Calculated properties

zinc blende indium(III) phosphide (space group F-43m, #216), Cd substituting for In (Cd_In), 1-in-16 replacement / r2SCAN (remark: doubtful) / energy of substitution: 1.1 eV
trigonal YSc2N3 (space group P-3m1, #164), C substituting for N (C_N) (next to 3 Sc and 3 Y), 1-in-12 replacement / PBEsol / energy of substitution: 4.2 eV
B20 cobalt monogermanide (space group P213, #198), Fe substituting for Co (Fe_Co), 1-in-16 replacement / SevenNet-0 (machine-learned potential) / energy of substitution: 0.2 eV
monoclinic Ga2BP3 (space group Cc, #9), Se substituting for P (Se_P) (site 2 of 3), 1-in-18 replacement / PBEsol+D3 (remark: doubtful: it includes the strain energy of another functional's geometry) / energy of substitution: 0.7 eV
Cs2RbTaO8 (space group I-42m), As substituting for O (7-fold site), 1 in 16 / LDA / energy of substitution: 2.6 eV
rhombohedral zinc silicon nitride (space group R3m, #160), B substituting for Si (B_Si), 1-in-7 replacement / rev-vdW-DF2 (remark: doubtful: it includes the strain energy of another functional's geometry) / energy of substitution: 1.3 eV
ZrTiTaN3 (space group P3m1), V substituting for Ta, 1 in 4 / MACE-MPA-0 (machine-learned potential) / energy of substitution: -0.1 eV
monoclinic Hf5C3N2 (space group C2/m, #12), S substituting for C (S_C) (site 1 of 2), 1-in-9 replacement / LAK (remark: doubtful: it includes the strain energy of another functional's geometry) / energy of substitution: 0.4 eV